LiIn₅Se₄S₄ [No. 216] by HSE06 with spin-orbit coupling -> offset of the lowest direct bandgap above the fundamental bandgap (HSE06 hybrid functional with spin–orbit interaction) 0.03 eV, HSE06 energy gap without minus with spin-orbit interaction 0.06 eV
Li₄Sr₂SbTe₂Br [No. 156], neutral bromine monovacancy, under bromine-rich conditions by r²SCAN+rVV10 -> defect formation enthalpy ΔHf 4.12 eV
Na₃Ba₄SiO [No. 140], face: (0 0 1) by r²SCAN+rVV10, with faces that a learned potential relaxed and DFT didn't -> nanoparticle formation energy ΔEf at a size of 5 nm, using slab models relaxed only with a machine-learned interatomic potential -0.637 eV/atom
Ti2Mo2Tc [R-3m] by r²SCAN -> mean formation energy of a set of vacancies 3.39 eV
cubic NiP₂ by r²SCAN -> bulk modulus B 157 GPa
CuAu6Ga2 [P-62m] by r²SCAN -> net spin moment 0.00 μB per atom
ThPaO₄ [No. 227] by HSE -> theoretical direct band gap 2.06 eV
FeWN2 [P-6m2] by r²SCAN -> shear modulus G 140 GPa, tensile modulus 365 GPa